When a surface Cu atom (bonded to 8 Cu, and to 2 C of the adsorbate; level with the adsorbate-free surface's top heavy atom; one of 2 alike) beside intact adsorbed aniline on clean Cu(100) surface (θ = 0.99 nm⁻²) is calculated with r²SCAN ΔSCF on r²SCAN+rVV10 geometries (remark: its lab check passed, but had no case like this), the Cu 2p3/2 core-level binding energy (CLBE, Fermi-level reference, aligned to one measured peak) is 932.78 eV, the Cu 2p3/2 binding energy shift relative to the substrate peak is -0.02 eV, the Cu 2p3/2 XPS shift due to initial-state effects, measured from the substrate's own peak is -0.20 eV and the screening component of the substrate-referenced copper 2p3/2 binding-energy shift is 0.18 eV.
When a surface Cu atom (bonded to H and O; 1.0 Å below the adsorbate-free surface's top heavy atom; one of 2 alike) beside reacted SiH4 (split into SiH3 (on Cu and O) and H (on Cu)) on bare Cu2O (111) substrate (θ = 0.81 nm⁻²) is calculated with r²SCAN ΔSCF on r²SCAN+rVV10 geometries (remark: its lab check passed, but had no case like this; another termination may be more stable; the surface is metastable, as it has a lower form; includes a rearrangement of the slab; its calibration, in a metal, may not carry over; other products may be lower; less sure for a transition metal in a compound), the E_B(Cu 2p3/2) (adsorbate-free surface E_vac = 0, calibrated to one experimental line) is 937.78 eV.